DFT results

Q: What does transition-state theory on r2SCAN+rVV10 give for the reaction Ru(tmm)(CO)3 → Ru(tmm)(CO)2* + CO* (Ru(tmm)(CO)3 = tricarbonyl(trimethylenemethane)ruthenium) at a full inhibitor layer of dichlorodimethylsilane (bound by SiMe2Cl2 → SiC2H6Cl* + Cl*; 1.7 per nm²) on clean (100)-oriented TiN surface (A = 1.78 nm², P = 10 Pa) (remark: not checked against measurements; a higher saddle may lie on the way; its electronic state is in doubt; no saddle was found; the product can fall back, so it assumes a further step that takes 1 s; the products lie above the transition state; with estimated vibrations)?
A: The log10 of the net rate per site in s⁻¹, ignoring competing reactions (150 °C) is -11.8, the log10 of the net rate per site in s⁻¹, ignoring competing reactions (250 °C) is -12.1 and the log10 of the net rate per site in s⁻¹, ignoring competing reactions (350 °C) is -12.3.

Q: What does transition-state theory on rev-vdW-DF2//r2SCAN+rVV10 give for the reaction Hf(NEtMe)4 → C12H31HfN4* + H* (by C-H scission; Hf(NEtMe)4 = tetrakis(ethylmethylamido)hafnium) at a full inhibitor layer of butanethiol (bound by BuSH → C4H9S* + ½ H2; 6.1 per nm²) on clean W(110) (A = 1.48 nm², P = 10 Pa) (remark: not checked against measurements; from a constrained structure, not a true saddle; the final products' energy is unknown; with estimated vibrations)?
A: The log10 of the net rate per site in s⁻¹, ignoring competing reactions (150 °C) is -78.9, the log10 of the net rate per site in s⁻¹, ignoring competing reactions (250 °C) is -65.2 and the log10 of the net rate per site in s⁻¹, ignoring competing reactions (350 °C) is -55.9.

Q: What does transition-state theory on rev-vdW-DF2//r2SCAN+rVV10 give for the reaction Ru(PhEt)(Et-chd) → Ru(PhEt)* + Et-chd* (Ru(PhEt)(Et-chd) = (1-ethyl-1,4-cyclohexadiene)(ethylbenzene)ruthenium) at a full inhibitor layer of acetylacetone (enol) (bound by Hacac → C5H7O2* + ½ H2; 2.7 per nm²), less one molecule per cell, on bare Cu(111) (1.48 nm² cell, gas at 10 Pa) (remark: not checked against measurements; a by-product's leaving isn't counted; a spectator ligand has slipped on or left its metal; from a constrained structure, not a true saddle; the inhibitors move aside, over an unknown barrier; the product can fall back, so it assumes a further step that takes 1 s; the top may be a constrained point on the way into the layer; with estimated vibrations)?
A: The log10 of the net rate per site in s⁻¹, ignoring competing reactions (150 °C) is -18.3, the log10 of the net rate per site in s⁻¹, ignoring competing reactions (250 °C) is -17.1 and the log10 of the net rate per site in s⁻¹, ignoring competing reactions (350 °C) is -16.4.

Task: estimate the transition-state theory on optB88-vdW//r2SCAN+rVV10 result for the reaction F* + Hf(NMe2)4 → NMe2* + HfF(NMe2)3 (Hf(NMe2)4 = tetrakis(dimethylamido)hafnium) on amorphous HfO$_{2}$ surface with 6.7 F atoms per nm² (A = 1.19 nm², P = 10 Pa) (remark: r2SCAN+rVV10 missed its lab check on sticking probabilities; crowded by its periodic images; one patch of a glass that a learned potential made; the product can fall back, so it assumes a further step that takes 1 s; the slab has a lower form).
Answer: log10 of the net rate per site in s⁻¹, ignoring competing reactions (150 °C) -3.5, log10 of the net rate per site in s⁻¹, ignoring competing reactions (250 °C) -0.2, log10 of the net rate per site in s⁻¹, ignoring competing reactions (350 °C) 3.3 and log10 of the net rate per site in s⁻¹, ignoring competing reactions (450 °C) 3.9

Q: What does transition-state theory on optB88-vdW//r2SCAN+rVV10 give for the reaction Ru(acac)3 → Ru(acac)2* + acac* (Ru(acac)3 = tris(acetylacetonato)ruthenium) at a full inhibitor layer of butanethiol (bound by BuSH → C4H9S* + ½ H2; 5.7 per nm²) on bare Ru(0001) (1.57 nm² cell, gas at 10 Pa) (remark: not checked against measurements; a surface atom is drawn up, over an unknown barrier; from a constrained structure, not a true saddle; the final products' energy is unknown; with estimated vibrations)?
A: The log10 of the net rate per site in s⁻¹, ignoring competing reactions (150 °C) is -73.5, the log10 of the net rate per site in s⁻¹, ignoring competing reactions (250 °C) is -60.9 and the log10 of the net rate per site in s⁻¹, ignoring competing reactions (350 °C) is -52.2.

Q: What does transition-state theory on HSE06-D3(BJ)//r2SCAN+rVV10 give for the reaction O-H* + RuO4 → O-RuO3(OH)* at a full inhibitor layer of (dimethylamino)dimethyl(octyl)silane (bound by SiMe2(nOct)(NMe2) + H* → SiC10H23* + C2H7N; 2.8 per nm²), less one molecule per cell, on amorphous SiO2 with 4.1 OH per nm² (1.45 nm² cell, gas at 10 Pa) (remark: not checked against measurements; an unconfirmed saddle; its electronic state is in doubt; one patch of a glass that a learned potential made; the product can fall back, so it assumes a further step that takes 1 s; the reference layer relaxed to a lower form; the slab has a lower form; with estimated vibrations)?
A: The log10 of the net rate per site in s⁻¹, ignoring competing reactions (150 °C) is -23.7, the log10 of the net rate per site in s⁻¹, ignoring competing reactions (250 °C) is -21.5 and the log10 of the net rate per site in s⁻¹, ignoring competing reactions (350 °C) is -20.0.

Task: estimate the transition-state theory on optB88-vdW//r2SCAN+rVV10 result for the reaction Ru(C6H6)(chd·H)* + H2 → Ru(chd·H)(H2)* + C6H6 (with the co-reactant's H-H bond parted) on Si(100)-(2×1), with one H on each dimer atom, carrying the product of Si-H* + Ru(C6H6)(chd) → Si-Ru(C6H6)(chd·H)* (A = 1.18 nm², P = 10 Pa) (remark: not checked against measurements; a higher saddle may lie on the way; a lower path may exist; with estimated vibrations).
Answer: log10 of the net rate per site in s⁻¹, ignoring competing reactions (150 °C) -6.0, log10 of the net rate per site in s⁻¹, ignoring competing reactions (250 °C) -4.1, log10 of the net rate per site in s⁻¹, ignoring competing reactions (350 °C) -2.7 and log10 of the net rate per site in s⁻¹, ignoring competing reactions (450 °C) -1.8

Q: What does transition-state theory on r2SCAN+rVV10 give for the reaction AlCl3 → AlCl* + Cl* + Cl* on bare Mo(110) (1.12 nm² cell, gas at 10 Pa) (remark: this method missed its lab check on sticking probabilities; an upper limit; no saddle was found)?
A: The log10 of the net rate per site in s⁻¹, ignoring competing reactions (150 °C) is 4.3, the log10 of the net rate per site in s⁻¹, ignoring competing reactions (250 °C) is 4.3, the log10 of the net rate per site in s⁻¹, ignoring competing reactions (350 °C) is 4.3 and the log10 of the net rate per site in s⁻¹, ignoring competing reactions (450 °C) is 4.2.